[r2SCAN meta-GGA] trigonal CW2 [P-31m, trigonal], Au_W, element-rich limits at μ_i = μ_i(pure element) or where a vacancy formation energy reaches zero, other compounds neglected (remark: not checked against measurements): Au impurity formation energy in the W-rich limit, referenced to bulk Au = 2.64 eV, Au impurity formation energy in the C-rich limit, referenced to bulk Au = 2.60 eV
[PBEsol on r2SCAN geometries] hexagonal N6Ta5 [P6_3/mcm, hexagonal], Ca_Ta, lowest-energy inequivalent site (remark: not checked against measurements): dissolution energy of Ca with elemental bulk Ca and Ta as reference states = -0.41 eV
[r2SCAN meta-GGA] MoP [P-6m2], N trapped at a vacancy of Mo, N next to 3 P and 1 Mo, including the vacancy's formation, N taken from N2 gas, removed Mo referred to the pure element (remark: not checked against measurements): solution energy without ZPE correction = 3.93 eV, E_sol (with ZPE) = 3.95 eV
[r2SCAN+rVV10 on rescaled r2SCAN geometries] orthorhombic SiTi [Pnma, orthorhombic], Ar bound to the Ti vacancy, Ar surrounded by 7 Si and 4 Ti, including the cost of creating the vacancy, relative to gas-phase Ar and pure elemental Ti (remark: not checked against measurements): solution energy without ZPE correction = 9.17 eV, zero-point-corrected dissolution energy (zero-point term from r²SCAN) = 9.21 eV
[optB86b-vdW on r2SCAN geometries] orthorhombic MoN [Pnma, orthorhombic], K_Mo (remark: not checked against measurements; the perfect host can distort, which makes this less sure): dissolution energy of K with elemental bulk K and Mo as reference states = 4.02 eV
[optB86b-vdW on r2SCAN geometries] cubic RuTi [Pm-3m, cubic], Re_Ru, element-rich limits at μ_i = μ_i(pure element) or where a vacancy formation energy reaches zero, other compounds neglected (remark: not checked against measurements): Re impurity formation energy in the Ru-rich limit, referenced to bulk Re = 0.41 eV, Re impurity formation energy in the Ti-rich limit, referenced to bulk Re = -1.12 eV
[rev-vdW-DF2 on r2SCAN+rVV10 geometries] As2Se3 with an amorphous structure, one CH4 molecule, min.-energy site, 1 cell, d(center–nearest atom) = 2.63 Å in pristine glass, min. contact d(H···Se) = 2.70 Å (remark: not checked against measurements; a learned potential made the glass): ΔE_sol (free gas → dissolved state, negative if exothermic) = 0.01 eV
[PBEsol on r2SCAN geometries] ZrB2 [P6/mmm], Si on B's site, rich limits set by the pure elements or spontaneous vacancies, ignoring other compounds (remark: not checked against measurements; may not be converged with the cell's size): Si impurity formation energy in the Zr-rich limit, referenced to bulk Si = 0.46 eV, Si impurity formation energy in the B-rich limit, referenced to bulk Si = 2.08 eV
[optB86b-vdW on r2SCAN geometries] TaC [Fm-3m], interstitial Na (remark: not checked against measurements): E_sol(Na) vs. bulk Na = 10.99 eV
[HSE06 on r2SCAN geometries] single interstitial Ag atom in a-In2O3, charge state +1, E_F at midgap, averaged over the lowest-energy site of each cell (remark: not checked against measurements; a learned potential made the glass): E_sol vs. isolated Ag atom = -2.07 eV
[r2SCAN meta-GGA] interstitial Ag in a-C:H (36 at.% H), charge state -1, E_F at midgap, averaged over the lowest-energy site of each cell (remark: not checked against measurements; the glass is a bond-switching model; the glass settled further in some cells): solution energy with bulk silver as the reference state = 2.92 eV, E_sol vs. isolated Ag atom = 0.05 eV
[r2SCAN meta-GGA] trigonal NNb2 [P-31m, trigonal], Be_N, lowest-energy inequivalent site (remark: not checked against measurements): E_sol(Be) vs. bulk Be and N2 = 4.00 eV
[PBEsol on r2SCAN geometries] single interstitial Sn atom in a-LaAlO3, charge state +4, E_F at midgap, averaged over the lowest-energy site of each cell (remark: not checked against measurements; a learned potential made the glass): solution energy with bulk tin as the reference state = 1.65 eV, E_sol vs. isolated Sn atom = -1.92 eV
[PBEsol on r2SCAN geometries] hexagonal NTa [P-62m, hexagonal], Ru_N (remark: not checked against measurements; may not be converged with the cell's size): E_sol(Ru) vs. bulk Ru and N2 = 8.00 eV
[r2SCAN+rVV10 on rescaled r2SCAN geometries] IrO2 [P42/mnm], N trapped at a vacancy of Ir, N next to 1 O, host O displaced off the lattice sites, including the vacancy's formation, N taken from N2 gas, removed Ir referred to the pure element (remark: not checked against measurements): solution energy without ZPE correction = 5.13 eV, zero-point-corrected dissolution energy (zero-point term from r²SCAN) = 5.21 eV
[optB86b-vdW on r2SCAN geometries] hexagonal C2SiTi3 [P6_3/mmc, hexagonal], Mn_i (remark: not checked against measurements): E_sol(Mn) vs. bulk Mn = 1.37 eV
[PBEsol on rescaled r2SCAN geometries] hexagonal NV [P-6m2, hexagonal], Cl bound to the N vacancy, Cl adjacent to 6 V and 8 N, including the cost of creating the vacancy, HCl as Cl source with H2 as by-product, elemental reservoir for the removed N (remark: not checked against measurements): solution energy without ZPE correction = 4.97 eV, zero-point-corrected dissolution energy (zero-point term from r²SCAN) = 5.01 eV
[optB86b-vdW on r2SCAN geometries] cubic CZr [Fm-3m, cubic], Mo_i (remark: not checked against measurements): E_sol(Mo) vs. bulk Mo = 8.61 eV
[r2SCAN meta-GGA] orthorhombic NiSi [Pnma, orthorhombic], Hf_Si, element-rich limits at μ_i = μ_i(pure element) or where a vacancy formation energy reaches zero, other compounds neglected (remark: not checked against measurements): Hf impurity formation energy in the Ni-rich limit, referenced to bulk Hf = -0.21 eV, Hf impurity formation energy in the Si-rich limit, referenced to bulk Hf = 0.74 eV
[r2SCAN meta-GGA] cubic AlMo3 [Pm-3n, cubic], Cd_Mo (remark: not checked against measurements): dissolution energy of Cd with elemental bulk Cd and Mo as reference states = 2.66 eV
[PBEsol on r2SCAN geometries] hexagonal Ti [P6_3/mmc, hexagonal], Rh_Ti (remark: not checked against measurements): E_sol(Rh) vs. bulk Rh = -0.90 eV
[PBEsol on r2SCAN geometries] added Y atom in a-SiCN:H (H content 21 at.%), q = 0, ensemble mean over amorphous models, lowest-energy site in each (remark: not checked against measurements; the glass is a bond-switching model; the guest binds to a flaw of the glass in some cells; the glass settled further in some cells): solution energy with bulk yttrium as the reference state = -1.44 eV, E_sol vs. isolated Y atom = -6.05 eV
[PBEsol on rescaled r2SCAN geometries] tetragonal NTi2 [P4_2/mnm, tetragonal], P bound to the N vacancy, P coordination: 6 Ti, incl. E_f(V_N) vs. elemental N, P source: P2 gas (remark: not checked against measurements): solution energy without ZPE correction = 2.20 eV, zero-point-corrected dissolution energy (zero-point term from r²SCAN) = 2.27 eV
[r2SCAN meta-GGA] orthorhombic Ni2Si [Pnma, orthorhombic], Ga_Si, element-rich limits at μ_i = μ_i(pure element) or where a vacancy formation energy reaches zero, other compounds neglected (remark: not checked against measurements): Ga impurity formation energy in the Ni-rich limit, referenced to bulk Ga = -1.12 eV, Ga impurity formation energy in the Si-rich limit, referenced to bulk Ga = 0.47 eV